Calculated properties

Calculations on cubic ZrAuZn2 (No. 225) with DFT-PBEsol yield a minimum optical phonon frequency ω_min at the Γ point (imaginary modes negative) of 99.86 cm^-1. Calculations on a (100)-oriented monoclinic Ca2MoO5 surface (No. 5) (film 12.9 angstroms in thickness) with DFT-HSE06 yield a theoretical VBM–CBM gap of 4.19 eV.